DFT results

transition-state theory on optB88-vdW//r2SCAN+rVV10 predicts that the reaction [C4H9S]* + MoCl5 → Cl* + [C4H9S]MoCl4 at a full inhibitor layer of butanethiol (bound by BuSH → C4H9S* + H*; 0.7 per nm²) on dried amorphous SiO2, with strained, exposed Si and 1.4 free OH per nm² (1.45 nm² cell, gas at 10 Pa) (remark: not checked against measurements; an unconfirmed saddle; one patch of a glass that a learned potential made; the slab has a lower form; with estimated vibrations) has an Arrhenius activation energy of the surface reaction starting from the adsorbed state at 400 °C of 0.98 eV, a log10(k/s⁻¹) from the adsorbed state at 400 °C of 5.9, a log10 kr (reverse reaction, kr in s⁻¹) at 400 °C of 5.6 and a log10 of the fraction of impinging molecules that react at 400 °C of -5.8.